Calculated properties

With DD-PBE0, we obtain for rhombohedral ZnBiAsSe (No. 160) a calculated direct gap Eg,dir of 0.690 eV.
Calculations on Sr2Ca4TeSe5 (C2) (+3.38% shear strain between [100] and [010]) with DD-r2SCANH yield a calculated direct gap Eg,dir of 4.019 eV.
With r²SCAN, we obtain for tetragonal ordered LiMg0.5Zn0.5As (No. 115) a calculated direct gap Eg,dir of 1.583 eV.
Calculations on Ca2MgH6 (P-3m1) with SCAN yield a calculated direct gap Eg,dir of 3.104 eV.
Calculations on trigonal HgBe5S3Se3 (No. 156) with evGW0@r2SCAN yield a calculated direct gap Eg,dir of 2.623 eV.
With HSE06+D3(BJ), we obtain for ZrSn2S2Se4 (P3m1) (-2.4% uniaxial strain along [0001]) a calculated direct gap Eg,dir of 1.541 eV, an E_strain of 1.943 meV atom⁻¹ and a uniaxial normal stress (compression negative) of -1.136 GPa.
With r2SCAN+D3(BJ)-ATM, we obtain for tetragonal SnC (No. 136) ([001] axis strained uniaxially by -0.5%) a calculated direct gap Eg,dir of 1.327 eV.
With HSE06, we obtain for trigonal CsCdTlCl6 (No. 149) a calculated direct gap Eg,dir of 3.780 eV.
With HSE06, we obtain for rhombohedral Cs3PS3 (No. 160) a calculated direct gap Eg,dir of 3.457 eV.
Calculations on PtSn3S8 (R-3m) with r²SCAN yield a calculated direct gap Eg,dir of 1.391 eV.
Calculations on tetragonal ordered Ga0.5Al0.5N (No. 129) (+3% shear, axes [110] and [001]) with TASK yield a calculated direct gap Eg,dir of 3.609 eV.
Calculations on tetragonal ordered CdS0.6Te0.4 (No. 119) ([001] axis strained uniaxially by -1.5%) with M11-L yield a calculated direct gap Eg,dir of 1.218 eV.